Computed values

We ran r2SCAN meta-GGA on Ga2 La1 Pd1 Pt2 in P-3m1 and found that its shear modulus is 39.8 GPa, its Young's modulus is 108 GPa, its Poisson ratio is 0.36, its density is 11.4 g/cm³, its hydrostatic bulk modulus is 123 GPa and its universal anisotropy index is 0.75.

We ran r²SCAN+rVV10 on C7H5NOS in P-1 and found that its electron mass (at 7° from the normal to the bc plane) is 2.1 m_e and its electron mass (at 5° from b) is 4.2 m_e.

When Au2 Hf1 Pt5 in I4/mmm is calculated with r2SCAN meta-GGA, the interband ε2 (3 eV) is 15 and the interband ε2 (5 eV) is 9.1.

We ran r2SCAN meta-GGA on Co1 Fe3 in Cmmm and found that its unscreened plasma energy of free electrons is 6.46 eV, its least unscreened plasma energy over polarisations is 6.27 eV, its lowest plasmon is 7.07 eV, its plasmonic quality −ε1/ε2 at 633 nm is 0.22, its sunlight absorbed by an opaque piece is 37 % and its daylight through a 10 nm film is 25 %.

When F4 In1 Na1 Zn1 in P21/m is calculated with r2SCAN meta-GGA, the volume is 14.8 Å³ per atom.

When triplite-type Co2(PO4)F in C2/c is calculated with r²SCAN+U shifted to the HSE06 gap, the refractive index at long wavelengths is 1.71, the electronic permittivity is 2.91, the refractive index at 589 nm is 1.72, the birefringence at long wavelengths is 0.009, the birefringence at 589 nm is 0.010 and the Abbe number is 55.

We ran r2SCAN meta-GGA on Ba1 Cu1 Ga1 Ir1 in R3m and found that its shear modulus is 23.4 GPa, its Young's modulus is 63.4 GPa, its Poisson ratio is 0.35, its density is 8.39 g/cm³, its hydrostatic bulk modulus is 68.9 GPa and its universal anisotropy index is 2.3.

When NiCr2V3(PO4)6 in P1 is calculated with r²SCAN+U shifted to the HSE06 gap, the theoretical onset above band gap is 0.01 eV, the onset of direct absorption at 10 per μm is 1.80 eV, the direct absorption at 589 nm is 0.75 per μm and the efficiency of an ideal solar cell 0.5 μm thick by direct absorption is 17.4 %.

We ran r2SCAN meta-GGA on potassium metathioborate in R-3c and found that its electron density of states mass is 8.5 m_e, its effective density of conduction states at 300 K is 6.2e+20 per cm³, its distance to the next conduction band is 0.00 eV, its hole mass is 1.3 m_e, its hole density of states mass is 1.5 m_e and its effective density of valence states at 300 K is 4.8e+19 per cm³.

We ran r2SCAN meta-GGA on BaIrO3 in Cmcm and found that its plasma frequency is 1.38 eV, its rms Fermi velocity is 1.74 ×10⁵ m/s, its resistivity times mean free path is 49.2 ×10⁻¹⁶ Ω m², its lowest plasma frequency is 0.14 eV, its highest plasma frequency is 2.05 eV and its resistivity times mean free path along best axis is 22.0 ×10⁻¹⁶ Ω m².

When FeNpBr6 in P-31m is calculated with r²SCAN+U+rVV10, the energy above hull is 0.0 meV/atom, the density is 5.06 g/cm³ and the formation energy with spin-orbit coupling is -1.312 eV/atom.

When Ca2RuSi2 in C2/m is calculated with r2SCAN meta-GGA, the elastic constant (C44) is 54.0 GPa, the elastic constant (C55) is 40.9 GPa, the elastic constant (C66) is 54.8 GPa, the elastic constant (C15) is -14.4 GPa, the elastic constant (C25) is 4.5 GPa and the elastic constant (C35) is -5.1 GPa.